Simulation summary

The (In_{Ga} + Ca_{Ga}) complex in gallium nitride (charge 0, spin 1/2, about C1 symmetry, nucleus: Ga with 4 N at 1.92 to 1.98 Å, 1.98 Å from the atom with the most spin) was studied in HSE06 (remark: the isotropic part lacks core polarization), where its ⁶⁹Ga isotropic hyperfine coupling equals -81.5 MHz and its anisotropic part (A∥ − a_iso)/2 of the ⁶⁹Ga hyperfine interaction equals -2.07 MHz.